Mg2ScNpN4 (space group P2/m) was studied in hybrid DFT (HSE06), where its calculated band-gap energy equals 2.21 eV.
C15H30O4 (space group P1, No. 1) was studied in r2SCAN+rVV10, where its first-order pressure coefficient of the electronic gap equals 247 meV/GPa, its calculated ∂Eg/∂(ln V) equals -3.64 eV, its calculated dE_g^dir/d ln V equals -3.93 eV and its inverse volume compressibility equals 14.7 GPa.
Within DFT (r2SCAN), NiAuAl2 (space group P4/mmm, No. 123) is found to have a volume-specific absorption cross-section σ_abs/V of a small sphere in H₂O (400–700 nm) of 17 μm²/μm³ and a volume-specific absorption cross-section σ_abs/V of a small sphere in H₂O (700–1350 nm) of 5.5 μm²/μm³.
SrGe2F6 (space group C2/c, No. 15) was studied in DFT (r2SCAN), where its absolute value of the nuclear quadrupole coupling constant of germanium equals 87.9 MHz and its highest Ge NQR frequency equals 14.5 MHz.
PdAg4Au4 (space group I4/mmm) was studied in DFT (r2SCAN), where its first-neighbor distance r(Ag–Ag) equals 2.84 Å and its NN Pd–Au separation equals 2.84 Å.
ScVO3 (space group R-3, No. 148) was studied in r2SCAN+U, where its main component Vzz of the EFG tensor at Sc equals 2.04 ×10²¹ V/m², its ηQ(Sc) equals 0.00, its absolute value of the nuclear quadrupole coupling constant of scandium equals 10.8 MHz, its highest Sc NQR frequency equals 2.32 MHz, its main component Vzz of the EFG tensor at V equals 8.26 ×10²¹ V/m² and its ηQ(V) equals 0.00.
Sc2MgZn16 (space group R3m) was studied in DFT (r2SCAN), where its mean imaginary part of the interband dielectric function from 800 to 2500 nm equals 49.
K2LiOCl (space group P4/mmm) was studied in r2SCAN + SOC, where its spin splitting ΔEVB equals 0.00 meV, its valence-band spin-splitting strength αv equals 0.00 eV Å, its SOC-induced conduction-band spin splitting equals 0.00 meV and its spin-splitting coefficient αCB equals 0.00 eV Å.
Sr4Bi4Mn2Nb4O23 (space group C2/m) was studied in r2SCAN+U, where its electron effective mass m* equals 0.53 m0.
Within r2SCAN+rVV10, Rb2Na2TeSe (space group P4mm) is found to have an electron effective mass in the ab plane of 0.27 m0 and an electron effective mass along [001] of 0.25 m0.
Within DFT (r2SCAN), W3Mn3C (space group Fd-3m, No. 227) is found to have a shear modulus of 143 GPa, a modulus of elasticity of 348 GPa, a Poisson coefficient of 0.22, a crystallographic density Dx of 13.5 g/cm^3, an inverse volume compressibility of 206 GPa and a universal elastic anisotropy index of 0.01.
Within r2SCAN+rVV10, SrCeAs2 (space group P63/mmc, No. 194) is found to have an energy above hull (E_hull) of 22 meV per atom, an energy of cohesion of 4.60 eV/atom and a crystallographic density Dx of 5.53 g/cm^3.
ZrTi2In4 (space group I4/mmm, No. 139) was studied in DFT (r2SCAN), where its free-carrier plasma frequency equals 3.05 eV, its root mean square (RMS) electron velocity on the Fermi surface equals 3.29 ×10⁵ m/s, its interconnect figure of merit ρλ equals 19.1 ×10⁻¹⁶ Ω m², its smallest intraband plasma frequency equals 3.01 eV, its ħω_p (max) equals 3.13 eV and its electrical resistivity times electron mean free path (ρ·λ) for transport along the best axis equals 18.4 ×10⁻¹⁶ Ω m².
Zr8Sb (space group I4/mmm, No. 139) was studied in DFT (r2SCAN), where its density of electronic states at εF equals 0.96 per eV per atom.
Y6CoSb2 (space group P-62m, No. 189) was studied in r2SCAN+rVV10, where its net spin moment equals 0.39 Bohr magnetons per atom.
Within DFT (r2SCAN), Y4RuCu2In (space group R-3m, No. 166) is found to have a shear modulus of 32.2 GPa, a modulus of elasticity of 85.3 GPa, a Poisson coefficient of 0.32, a crystallographic density Dx of 6.60 g/cm^3, an inverse volume compressibility of 79.8 GPa and a universal elastic anisotropy index of 0.37.
Within DFT (r2SCAN), LiEu(SO4)2 (space group P-4n2, No. 118) is found to have a mean Li Bader volume of 3.0 Å³, a mean Eu Bader volume of 15.5 Å³, a mean S Bader volume of 3.6 Å³ and a mean O Bader volume of 17.2 Å³.
Within DFT (r2SCAN), Er2MoO6 (space group C2/c, No. 15) (remark: 4f levels left out) is found to have an energy above hull (E_hull) of 0.0 meV per atom and a crystallographic density Dx of 7.87 g/cm^3.
Within DFT (r2SCAN), LaSc3Ga4 (space group Pmma, No. 51) is found to have an optical dielectric constant (real part, 633 nm) of 1.3 and an ε″(633 nm) of 25.
Ni2RhSe2 (space group P-1, No. 2) was studied in DFT (r2SCAN), where its optical dielectric constant (real part, 633 nm) equals -7.0 and its ε″(633 nm) equals 22.
RbRe2O2F9 (space group P2/c) was studied in r2SCAN+rVV10, where its main component Vzz of the EFG tensor at Rb equals 0.40 ×10²¹ V/m², its ηQ(Rb) equals 0.77, its absolute value of the nuclear quadrupole coupling constant of rubidium equals 1.30 MHz, its highest Rb NQR frequency equals 0.709 MHz, its main component Vzz of the EFG tensor at Re equals 37.1 ×10²¹ V/m² and its ηQ(Re) equals 0.10.
Within r2SCAN shifted to the HSE06 gap, Bi14O20(SeO4) (space group P1, No. 1) is found to have a 589 nm refractive index along an indicatrix axis inclined at 9° to b of 2.33, a refractive index at 589 nm in a direction 7° from the a axis of 2.33 and a 589 nm index of refraction with vibration direction nearly normal to (001) of 2.34.
RhPt2Ge4 (space group C2/m, No. 12) was studied in DFT (r2SCAN), where its Ge 4p orbital occupancy per atom equals 2.6 and its occupied Ge 4p band center relative to the Fermi level equals -3.93 eV.
Within DFT (r2SCAN), ScPdGa2 (space group Cmcm, No. 63) is found to have an optical dielectric constant (real part, 633 nm) of -0.70 and an ε″(633 nm) of 20.
Within DFT (r2SCAN), NaNb3O8 (space group Ibam, No. 72) is found to have an elastic tensor component C11 of 254 GPa, an elastic tensor component C12 of 131 GPa, an elastic tensor component C13 of 125 GPa, an elastic tensor component C22 of 315 GPa, an elastic tensor component C23 of 169 GPa and an elastic tensor component C33 of 294 GPa.
CuMnSbS4 (space group Imma, No. 74) was studied in DFT (r2SCAN), where its elastic tensor component C11 equals 122 GPa, its elastic tensor component C12 equals 37.2 GPa, its elastic tensor component C13 equals 60.5 GPa, its elastic tensor component C22 equals 133 GPa, its elastic tensor component C23 equals 71.5 GPa and its elastic tensor component C33 equals 94.3 GPa.
Sr2Pd4ZnIn3 (space group P-4m2, No. 115) was studied in DFT (r2SCAN), where its crystallographic density Dx equals 7.39 g/cm^3.
BaLaCuS3 (space group Cmcm, No. 63) was studied in hybrid DFT (HSE06), where its calculated min. direct gap equals 2.49 eV and its bandgap calculated with spin–orbit coupling (SOC) equals 2.24 eV.
Within DFT (r2SCAN), RbSc(SO4)2 (space group P-3m1, No. 164) is found to have an absolute value of the nuclear quadrupole coupling constant of scandium of 0.928 MHz, a highest Sc NQR frequency of 0.199 MHz, a main component Vzz of the EFG tensor at S of -3.47 ×10²¹ V/m², a ηQ(S) of 0.00, an absolute value of the nuclear quadrupole coupling constant of sulfur of 5.82 MHz and a highest S NQR frequency of 2.91 MHz.
Within DFT (r2SCAN), Fe5Al3 (space group Im-3m, No. 229) is found to have an imaginary dielectric function ε2 (interband only) at 3 eV of 13 and an imaginary dielectric function ε2 (interband only) at 5 eV of 6.2.
TbHoZn2As2O2 (space group P4mm, No. 99) was studied in DFT (r2SCAN) (remark: 4f levels left out), where its energy above hull (E_hull) equals 0.0 meV per atom and its crystallographic density Dx equals 7.73 g/cm^3.
CaSc2Mg (space group P4mm, No. 99) was studied in DFT (r2SCAN), where its net spin moment equals 0.30 Bohr magnetons per atom.